First-principles data

According to DFT-r2SCAN, the (100) surface of PbTi3O7 (P21/m) has a γ_surf of 0.64 J m⁻².
At the Boltzmann equation in PET-MAD, on a structure that the potential relaxed and DFT didn't level, NaAgCu2O4 (C2/m) (temperature: 300) shows a direction-averaged lattice thermal conductivity at room temperature from the phonon BTE with a machine-learning interatomic potential of 10.40 W m-1 K-1, a lattice thermal conductivity (LTC) along the highest-LTC direction, MLFF-based BTE, 300 K of 25.81 W m-1 K-1, a lowest directional lattice thermal conductivity at room temperature from the Boltzmann transport equation with a machine-learning interatomic potential of 2.53 W m-1 K-1, a ratio of maximum to minimum directional lattice thermal conductivity at room temperature from the Boltzmann transport equation with a machine learning interatomic potential of 10.19, a directionally averaged lattice thermal conductivity κ_L of the isotopically pure crystal at room temperature from the phonon BTE with an ML potential of 10.48 W m-1 K-1 and a mean frequency-normalised phonon linewidth at room temperature from MLIP-based Boltzmann transport of 2.20 %.
At the r2SCAN+rVV10 level, the (041) surface of Tl2PdSe2 (Cmc21) (remark: perhaps lowered by a distortion) shows a γ_surf of 0.44 J m⁻².
At the G₀W₀@r2SCAN level, LiLuMg18Se16S4 (#123) shows a computed E_g (G0W0, target gap for shifting the spectrum) of 3.68 eV and a computed G₀W₀ gap of 3.68 eV.
According to DFT-r2SCAN, CaNi5O10 (10-1) (#12) has a γ_surf of 0.85 J m⁻².
According to AMSET without the carriers' screening of phonons (r2SCAN's bands fitted to HSE06's, with spin-orbit coupling), CsGaP2 (#19) has a μ_p at 900 K from AMSET of 1 cm²/Vs, a maximum p-type power factor at 900 K from AMSET of 11.0 μW/(cm K²), an AMSET thermopower at 900 K for 10¹⁹ cm⁻³ hole doping of 654 μV/K, a peak p-type ZT at 900 K with an assumed lattice thermal conductivity of 0.80, an AMSET hole mobility along the second-best axis at 900 K of 2 cm²/Vs and a hole POP scattering rate at 900 K (undoped crystal) of 513.3 per ps.
According to DFT-r2SCAN, KNb3O6(SeO3)2 (0001) (#155) has an ionization potential (IP) of 5.34 eV.
According to DFT-HSE06, LiSi3As3 (#12) (temperature: 300) has a lattice thermal conductivity along the c axis at room temperature (BTE, HSE06) of 5.66 W m-1 K-1.
At the DFT-PBEsol level, the (10-13) surface of CuIrTe2 (P-3m1) shows a vacuum work function of 4.57 eV.
At the r2SCAN+rVV10 level, PbGeS2 (#14) shows a modulus of elasticity in shear of 18 GPa and a Young's modulus of 47 GPa.
At the anisotropic Eliashberg theory in r2SCAN level, ThRuAsO (P4/nmm) shows an anisotropic Eliashberg T_c (r2SCAN) of 7.4 K.
At the r2SCAN+rVV10, from the optical spectrum level, Sr3La2Ge2S4 (#166) shows a Drude plasma frequency of 2.57 eV.
According to DFT-HSE06, B3 BeSe has a computed VBM–CBM gap of 3.49 eV. As measured, it has a band gap of 4.2 eV.
At the DFT-r2SCAN level, TaP (#109) shows a volume of 15.7 Å³/atom.
According to DFT-r2SCAN, CuGaAl4Se8 (#111) has a modulus of elasticity in shear of 27 GPa and a Young's modulus of 67 GPa.
At the DFT-HSE06 level, calcite-type AlBO3 (#167) shows a computed smallest valence-to-conduction band separation at the same k-point of 8.08 eV.